Task: estimate the PET-MAD-S 1.6 (machine-learned potential) result for Sn5GeSi4 (space group R3m) (-2% biaxial strain in the (11-20) plane).
Answer: energy relative to the unstrained structure 7.807 meV atom⁻¹ and avg. in-plane stress (+ = tension) -2.287 GPa

Q: What does GFN1-xTB (tight binding) give for BN (boron nitride) (space group P-6m2) (-2.4% equibiaxial strain in (0001), other strain components zero)?
A: The energy relative to the unstrained structure is 38.49 meV atom⁻¹ and the avg. in-plane stress (+ = tension) is -29.51 GPa.

Q: What does r2SCAN meta-GGA give for La2SSe2 (space group P-6m2) (biaxial ε_∥ = -1%, (10-10) plane)?
A: The energy relative to the unstrained structure is 1.504 meV atom⁻¹ and the avg. in-plane stress (+ = tension) is -0.699 GPa.

Task: estimate the PET-MAD-S 1.6 (machine-learned potential) result for Ge3Si3N8 (space group Imm2) (-0.75% biaxial strain in the (001) plane).
Answer: energy relative to the unstrained structure 1.625 meV atom⁻¹ and avg. in-plane stress (+ = tension) -3.885 GPa

Task: estimate the MACE-MPA-0+D3(BJ) (machine-learned potential) result for ordered SrHf0.5Ti0.5O3 (space group P4mm) (biaxial ε_∥ = +4.5%, (001) plane).
Answer: energy relative to the unstrained structure 52.10 meV atom⁻¹ and avg. in-plane stress (+ = tension) 13.14 GPa

Task: estimate the MACE-MPA-0 (machine-learned potential) result for Mn4AuZn3 (space group P4/mmm) (+0.5% axial strain in the [100] direction).
Answer: energy relative to the unstrained structure -0.006 meV atom⁻¹ and applied uniaxial stress (σ > 0 for tension) -0.026 GPa

Task: estimate the SevenNet-l3i5 (machine-learned potential) result for BaAl4 (space group I4/mmm) (+4.5% equibiaxial strain in (001), other strain components zero).
Answer: energy relative to the unstrained structure 26.65 meV atom⁻¹ and avg. in-plane stress (+ = tension) 3.571 GPa

Q: What does DFT (PBEsol) give for ordered InP0.6As0.4 (space group Cm) (-1.2% axial strain in the [010] direction)?
A: The energy relative to the unstrained structure is 0.930 meV atom⁻¹ and the applied uniaxial stress (σ > 0 for tension) is -0.962 GPa.

Task: estimate the CHGNet 0.3.0 (machine-learned potential) result for ZnMn2Se4 (space group Fd-3m) (-1.5% biaxial strain in the (001) plane, other dimensions held).
Answer: energy relative to the unstrained structure 3.524 meV atom⁻¹ and avg. in-plane stress (+ = tension) -1.922 GPa

Task: estimate the PET-OMat-S+D3(BJ) (machine-learned potential) result for ordered Mo0.5W0.5S2 (space group P-6m2) (+1% equibiaxial strain in (0001), other strain components zero).
Answer: energy relative to the unstrained structure 2.822 meV atom⁻¹ and avg. in-plane stress (+ = tension) 2.587 GPa

Q: What does PBE+D3(BJ) give for ordered W0.75Mo0.25Se1.5Te0.5 (space group Pmm2) (+1% axial strain in the [001] direction)?
A: The energy relative to the unstrained structure is 1.038 meV atom⁻¹ and the applied uniaxial stress (σ > 0 for tension) is 1.630 GPa.

Q: What does PET-OMat-S (machine-learned potential) give for MnCoAlSi (space group F-43m) (ε = +1.5% along [111], all other strain components zero)?
A: The energy relative to the unstrained structure is 2.490 meV atom⁻¹ and the applied uniaxial stress (σ > 0 for tension) is 4.588 GPa.

Q: What does PET-OMat-S (machine-learned potential) give for Al5InSb6 (space group P31m) (biaxial ε_∥ = -1%, (0001) plane)?
A: The energy relative to the unstrained structure is 2.029 meV atom⁻¹ and the avg. in-plane stress (+ = tension) is -1.042 GPa.

Q: What does MACE-MPA-0 (machine-learned potential) give for K4ZnAsP (space group R3m) (+3% uniaxial strain along [11-20], other dimensions held)?
A: The energy relative to the unstrained structure is 2.556 meV atom⁻¹ and the applied uniaxial stress (σ > 0 for tension) is 0.737 GPa.

Q: What does PET-OMat-S+D3(BJ) (machine-learned potential) give for TiSi2O6 (space group C222) (ε = +2% along [100], all other strain components zero)?
A: The energy relative to the unstrained structure is 3.237 meV atom⁻¹ and the applied uniaxial stress (σ > 0 for tension) is 3.291 GPa.

Q: What does PET-OMAD-S (machine-learned potential) give for ordered Mg0.5Zn0.5HfO3 (space group R3) (biaxial ε_∥ = -1.6%, (0001) plane)?
A: The energy relative to the unstrained structure is 6.966 meV atom⁻¹ and the avg. in-plane stress (+ = tension) is -6.144 GPa.